Calculated properties

We ran DFT (LDA) on substitutional bismuth on the selenium site in KAgCdSe<sub>2</sub> [No. 2] (1 in 12) and found that its net spin magnetization integrated over the cell is 1 Bohr magnetons and its highest spin moment of any atom is 0.430 Bohr magnetons.

When MnFeGe [No. 63] is calculated with DFT-r2SCAN (remark: doubtful: this method may have relaxed the cell to another structure than the given one), the net magnetic moment μ is 1.77 μB/atom.

When ZrIr5P [P4/mmm] is calculated with DFT-PBEsol, the D(E) averaged from about 0.4 eV below to about 0.4 eV above E<sub>F</sub> is 0.588 states/eV per atom.

When the (11-20) surface of YCuSi [P63/mmc] (10.2 Å film) is calculated with DFT-PBEsol, the workfunction is 4.00 eV.

We ran r²SCAN+D4 on Ag<sub>3</sub>Cl<sub>4</sub>F<sub>2</sub> [No. 44] (remark: doubtful: it includes the strain energy of another functional's geometry) and found that its formation enthalpy is -0.73 eV atom⁻¹.

We ran DFT (LDA) on the (11-20) surface of ScInAl [P-6m2] (7.0 Å film) and found that its workfunction is 4.36 eV.

We ran DFT-r2SCAN on neutral zirconium on the zinc site in Zr<sub>2</sub>RuZn<sub>3</sub> [No. 166] (24-atom cell) and found that its D(E) averaged from about 0.4 eV below to about 0.4 eV above E<sub>F</sub> is 0.788 states/eV per atom.

When an AuCu<sub>3</sub>In(001) slab [No. 74] (19.1 Å film) is calculated with optPBE-vdW, the workfunction is 4.50 eV.

When substitutional germanium on the silicon site (site 1 of 2) in δ′-SrSiO<sub>3</sub> (1 in 8) is calculated with PBE0, the calculated maximum bandgap in the neighbourhood of the Fermi energy is 6.949 eV and the calculated energy gap between occupied and unoccupied states is 6.949 eV.

We ran r²SCAN-L on a neutral vacancy on the zinc sublattice in Sc<sub>3</sub>Cu<sub>2</sub>Zn [No. 164] (36-atom cell) and found that its D(E) averaged from about 0.4 eV below to about 0.4 eV above E<sub>F</sub> is 0.847 states/eV per atom.

When substitutional gallium on the silicon site (site 2 of 3) in Hf<sub>2</sub>WSi<sub>3</sub>C<sub>6</sub> [No. 156] (1 in 9) is calculated with DFT-r2SCAN, the unit cell dimension a is 3.288 Å, the c is 16.28 Å, the average nearest-neighbor distance at the 4-coordinate dopant site is 2.113 Å and the relative change in mean atomic volume is 1.061 %.

We ran DFT-r2SCAN on Hf<sub>2</sub>ZrTi<sub>3</sub>In<sub>2</sub> [No. 69] and found that its formation enthalpy is -0.17 eV atom⁻¹.

When MnNiCu<sub>2</sub> [No. 119] is calculated with PET-OMat-S (machine-learned potential), the bulk modulus K is 138 GPa.

We ran DFT-PBEsol on a CsLiHgF<sub>6</sub>(11-20) slab [No. 149] (10.9 Å film) (remark: doubtful: the cells may differ in a second way, such as a distortion that only some of them made, so their differences needn't come from the stated change) and found that its electron affinity χ is 7.50 eV.

We ran SCAN on AuAlS<sub>2</sub> [No. 166] and found that its calculated minimum direct band gap is 2.308 eV.

We ran DFT-r2SCAN on a perovskite InCrO<sub>3</sub>(100) slab (10.7 Å film) (remark: not the ground state) and found that its highest spin moment of any atom is 2.547 Bohr magnetons.